{"formula": "the gas-phase reaction HfCp2F2 → HfCp2F + F", "xc": "ωB97M(2)//PBE0-D3(BJ)", "remark": "not checked against measurements", "bond dissociation enthalpy, ΔH_298 [kJ mol⁻¹]": 601.9}
{"formula": "gas-phase reaction InCl2(hmds) → InCl2 + hmds", "case": "hmds: bis(trimethylsilyl)amido", "xc": "r²SCAN-D4//PBE0-D3(BJ)", "remark": "not checked against measurements", "bond dissociation enthalpy, ΔH_298 [kJ mol⁻¹]": 295.8}
{"formula": "gas-phase reaction GeCl3(SMe) → GeCl3 + SMe", "xc": "ωB97M(2)//PBE0-D3(BJ)", "remark": "not checked against measurements", "bond dissociation enthalpy, ΔH_298 [kJ mol⁻¹]": 304.2}
{"formula": "gas-phase reaction YCl3(SMe2) → YCl3 + Me2S", "xc": "ωB97M(2)//PBE0-D3(BJ)", "remark": "not checked against measurements", "bond dissociation enthalpy, ΔH_298 [kJ mol⁻¹]": 123.5}
{"formula": "gas-phase reaction B(CH2SiMe3)Cl2 → BCl2 + CH2SiMe3", "xc": "PBE0-D3(BJ)", "remark": "not checked against measurements", "bond dissociation enthalpy, ΔH_298 [kJ mol⁻¹]": 443.3, "ΔrS(298 K, 1 bar) [J/(mol K)]": 201}
{"formula": "gas-phase reaction Hf(NH2)(OMe)3 → Hf(OMe)3 + NH2", "xc": "ωB97M(2)//PBE0-D3(BJ)", "remark": "not checked against measurements", "bond dissociation enthalpy, ΔH_298 [kJ mol⁻¹]": 427.9}
{"formula": "gas-phase reaction SeMeBr → SeMe + Br", "xc": "CCSD(T)//PBE0-D3(BJ)", "bond dissociation enthalpy, ΔH_298 [kJ mol⁻¹]": 209.9}
{"formula": "the gas-phase reaction IrI2 → IrI + I", "xc": "r²SCAN-D4//PBE0-D3(BJ)", "remark": "not checked against measurements; spin-orbit coupling is treated only roughly", "bond dissociation enthalpy, ΔH_298 [kJ mol⁻¹]": 300.2}
{"formula": "gas-phase reaction ZnCpMe → ZnCp + Me", "xc": "r²SCAN-D4//PBE0-D3(BJ)", "remark": "the same calculation in ωB97M-V missed its lab check", "bond dissociation enthalpy, ΔH_298 [kJ mol⁻¹]": 281.9}
{"formula": "the gas-phase reaction Mg(NHMe)2 → Mg(NHMe) + NHMe", "xc": "CCSD(T)//PBE0-D3(BJ)", "remark": "not checked against measurements", "bond dissociation enthalpy, ΔH_298 [kJ mol⁻¹]": 312.7}
{"formula": "the gas-phase reaction CrF3 → CrF2 + F", "xc": "CCSD(T)//PBE0-D3(BJ)", "bond dissociation enthalpy, ΔH_298 [kJ mol⁻¹]": 449.2}
{"formula": "the gas-phase reaction Co(MeCp)(CO)2 → Co(MeCp)(CO) + CO", "xc": "ωB97M-V//PBE0-D3(BJ)", "remark": "this method missed its lab check; unsure, as CCSD(T) disagrees", "bond dissociation enthalpy, ΔH_298 [kJ mol⁻¹]": 116.1, "reaction free energy at 298 K and 1 bar [kJ mol⁻¹]": 65, "reaction free energy at 500 K and 1 bar [kJ mol⁻¹]": 30, "reaction free energy at 700 K and 1 bar [kJ mol⁻¹]": -4}
{"formula": "gas-phase reaction GeH3(OiPr) → GeH2(OiPr) + H", "xc": "r²SCAN-D4//PBE0-D3(BJ)", "bond dissociation enthalpy, ΔH_298 [kJ mol⁻¹]": 330.0}
{"formula": "gas-phase reaction In(hfac) → In + hfac", "case": "hfac: hexafluoroacetylacetonato", "xc": "CCSD(T)//PBE0-D3(BJ)", "remark": "not checked against measurements; spin-orbit coupling is treated only roughly", "bond dissociation enthalpy, ΔH_298 [kJ mol⁻¹]": 409.2}
{"formula": "the gas-phase reaction YCl2(OiPr) → YCl2 + OiPr", "xc": "r²SCAN-D4//PBE0-D3(BJ)", "remark": "not checked against measurements", "bond dissociation enthalpy, ΔH_298 [kJ mol⁻¹]": 477.3}
{"formula": "gas-phase reaction MoF3Cl2 → MoF2Cl2 + F", "xc": "CCSD(T)//PBE0-D3(BJ)", "bond dissociation enthalpy, ΔH_298 [kJ mol⁻¹]": 352.9}
{"formula": "gas-phase reaction NiI2 → NiI + I", "xc": "CCSD(T)//PBE0-D3(BJ)", "remark": "spin-orbit coupling is treated only roughly; the program warned about an electronic state", "bond dissociation enthalpy, ΔH_298 [kJ mol⁻¹]": 221.8}
{"formula": "the gas-phase reaction BCl3(OMe2) → BCl3 + Me2O", "xc": "CCSD(T)//PBE0-D3(BJ)", "bond dissociation enthalpy, ΔH_298 [kJ mol⁻¹]": 56.5}
{"formula": "the gas-phase reaction TaCl4(NHtBu) → TaCl4 + NHtBu", "xc": "ωB97M(2)//PBE0-D3(BJ)", "remark": "not checked against measurements", "bond dissociation enthalpy, ΔH_298 [kJ mol⁻¹]": 339.2}
{"formula": "the gas-phase reaction Co(Me-amd)2 → Co(Me-amd) + Me-amd", "case": "Me-amd: N,N'-dimethylacetamidinato", "xc": "PBE0-D3(BJ)", "remark": "not checked against measurements; a ground state's spin is unsure", "bond dissociation enthalpy, ΔH_298 [kJ mol⁻¹]": 393.0, "ΔrS(298 K, 1 bar) [J/(mol K)]": 179}
{"formula": "gas-phase reaction GaMe2(StBu) → GaMe2 + StBu", "xc": "PBE0-D3(BJ)", "remark": "not checked against measurements", "bond dissociation enthalpy, ΔH_298 [kJ mol⁻¹]": 344.9, "ΔrS(298 K, 1 bar) [J/(mol K)]": 179}
{"formula": "gas-phase reaction TiCl3(OMe) → TiCl2(OMe) + Cl", "xc": "r²SCAN-D4//PBE0-D3(BJ)", "bond dissociation enthalpy, ΔH_298 [kJ mol⁻¹]": 417.0}
{"formula": "gas-phase reaction TaF → Ta + F", "xc": "PBE0-D3(BJ)", "remark": "spin-orbit coupling is treated only roughly", "bond dissociation enthalpy, ΔH_298 [kJ mol⁻¹]": 551.7, "ΔrS(298 K, 1 bar) [J/(mol K)]": 105}
{"formula": "gas-phase reaction GeCl2(NCMe) → GeCl2 + MeCN", "case": "NCMe: acetonitrile", "xc": "r²SCAN-D4//PBE0-D3(BJ)", "remark": "not checked against measurements", "bond dissociation enthalpy, ΔH_298 [kJ mol⁻¹]": 45.2}
{"formula": "gas-phase reaction GeCl3Br → GeCl3 + Br", "xc": "PBE0-D3(BJ)", "bond dissociation enthalpy, ΔH_298 [kJ mol⁻¹]": 304.3, "ΔrS(298 K, 1 bar) [J/(mol K)]": 140}
{"formula": "gas-phase reaction Cu(acac)(thf) → Cu(acac) + THF", "case": "acac: acetylacetonato, thf: tetrahydrofuran", "xc": "r²SCAN-D4//PBE0-D3(BJ)", "remark": "this method missed its lab check", "bond dissociation enthalpy, ΔH_298 [kJ mol⁻¹]": 90.7}
{"formula": "gas-phase reaction Hf(NMe2)3(iPr-amd) → Hf(NMe2)3 + iPr-amd", "case": "iPr-amd: N,N'-diisopropylacetamidinato", "xc": "r²SCAN-D4//PBE0-D3(BJ)", "remark": "not checked against measurements", "bond dissociation enthalpy, ΔH_298 [kJ mol⁻¹]": 446.9}
{"formula": "gas-phase reaction ReO3H → ReO3 + H", "xc": "CCSD(T)//PBE0-D3(BJ)", "remark": "not checked against measurements", "bond dissociation enthalpy, ΔH_298 [kJ mol⁻¹]": 339.2}
{"formula": "gas-phase reaction Pb(OEt)2 → Pb(OEt) + OEt", "xc": "r²SCAN-D4//PBE0-D3(BJ)", "remark": "not checked against measurements", "bond dissociation enthalpy, ΔH_298 [kJ mol⁻¹]": 258.6}
{"formula": "the gas-phase reaction Ir(Me-amd)(CO)2 → Ir(CO)2 + Me-amd", "case": "Me-amd: N,N'-dimethylacetamidinato", "xc": "ωB97M(2)//PBE0-D3(BJ)", "remark": "not checked against measurements; spin-orbit coupling is treated only roughly", "bond dissociation enthalpy, ΔH_298 [kJ mol⁻¹]": 440.4}
{"formula": "gas-phase reaction LaFCl2 → LaCl2 + F", "xc": "ωB97M(2)//PBE0-D3(BJ)", "remark": "not checked against measurements", "bond dissociation enthalpy, ΔH_298 [kJ mol⁻¹]": 658.3}
{"formula": "gas-phase reaction HfCl(OH)3 → HfCl(OH)2 + OH", "xc": "PBE0-D3(BJ)", "remark": "not checked against measurements", "bond dissociation enthalpy, ΔH_298 [kJ mol⁻¹]": 528.5, "ΔrS(298 K, 1 bar) [J/(mol K)]": 150}